The (110) surface of Sc2RuZn2 (I4/mmm) (6.8 Å film) was studied in GGA-PBEsol, where its surface energy equals 1.49 J/m².
Within r²SCAN+rVV10, the (111) Ti$_2$Rh$_6$B surface (#225) (4.5 Å film) is found to have a surface energy of 2.72 J/m².
the (110) Co$_2$ZnAl$_3$ surface (#123) (4.0 Å film) was studied in r²SCAN, where its surface energy equals 1.60 J/m².
the (110) Ca$_4$LaSe$_5$ surface (#139) (8.9 Å film) was studied in PET-OMat-S (machine-learned potential), where its surface energy equals 0.38 J/m².
Within GGA-PBEsol, the (101) Pt$_3$Cu$_4$ surface (#139) (8.2 Å film) is found to have a surface energy of 2.14 J/m².
Within HSE, the (110) surface of Zr3NbN3 (Cmcm) (12.6 Å film) (remark: doubtful: it includes the strain energy of another functional's geometry) is found to have a surface energy of 3.08 J/m².
the (110) ScPtNiSn surface (#216) (9.0 Å film) was studied in HSE (remark: doubtful: it includes the strain energy of another functional's geometry), where its surface energy equals 1.23 J/m².
the (110) VPdAu surface (#107) (7.8 Å film) was studied in LDA (remark: doubtful: it includes the strain energy of another functional's geometry), where its surface energy equals 2.31 J/m².
Within HSE, the (001) ordered WGe$_{0.5}$Si$_{1.5}$ surface (#11) (7.9 Å film) (remark: doubtful: it includes the strain energy of another functional's geometry) is found to have a surface energy of 2.55 J/m².
Within HSE, the (10-10) surface of TaNiSi (P-62m) (21.2 Å film) (remark: doubtful: it includes the strain energy of another functional's geometry) is found to have a surface energy of 2.96 J/m².
the (110) TaFe$_4$Al$_3$ surface (#123) (4.1 Å film) was studied in r²SCAN, where its surface energy equals 1.66 J/m².
the (11$\bar{2}$0) Mg$_3$Au$_2$Ag$_2$ surface (#166) (9.2 Å film) was studied in MACE-MPA-0 (machine-learned potential), where its surface energy equals 0.75 J/m².